First-principles data

Formula	Case	Method	Remark	Result
amorphous InGaZnO4 quenched at 270 K/ps	O atom (neighbours Zn at 1.89 Å (which has 4 O), Zn at 2.00 Å (4 O), Zn at 2.02 Å (4 O), In at 2.23 Å (6 O)), defect-free, quenched sample 1, 1 eV broadening, energy scale calibrated to ZnO's measured peak	r²SCAN with a full core hole	not checked against measurements; a learned potential made the glass	O K-edge absorption intensity at the top of peak 1 of 3 (as a cross section) 1.08 Mb; cross section at the 2nd of 3 maxima in the O K-edge NEXAFS 0.67 Mb; absolute height of the 3rd of 3 oxygen K-edge absorption peaks 0.40 Mb
amorphous In-Ga-Zn-O (In:Ga:Zn = 2:1:2)	O atom (neighbours Ga at 1.88 Å (which has 4 O), Zn at 2.07 Å (4 O), In at 2.25 Å (6 O), In at 2.37 Å (5 O); 2.31 Å from the defect) at an O vacancy (charge +2; the missing O was bonded to 2 In and 1 Zn; nearest metals In at 2.1 Å, In at 2.4 Å, Zn at 2.7 Å, Ga at 3.1 Å and Zn at 3.4 Å), 1 eV broadening, energy scale calibrated to ZnO's measured peak	LAK with a full core hole on r²SCAN geometries	not checked against measurements; a learned potential made the glass	O K-edge absorption intensity at the top of peak 1 of 4 (as a cross section) 1.07 Mb; cross section at the 2nd of 4 maxima in the O K-edge NEXAFS 1.00 Mb; absolute height of the 3rd of 4 oxygen K-edge absorption peaks 0.41 Mb; σ_peak (O K-edge, peak 4 of 4) 0.30 Mb